First-principles data

DFT (PBEsol) predicts that the P21/c monoclinic phase of ZrO2 with Sn dopants occupying 6.25% of cation sites (coherent with the (001) plane of the polar phase at 0% biaxial strain, in its own most stable orientation, one SQS supercell (Zr30Sn2O64)) (remark: not checked against measurements) has a total energy relative to the ferroelectric orthorhombic (Pca2_1) film of -41.3 meV per formula unit.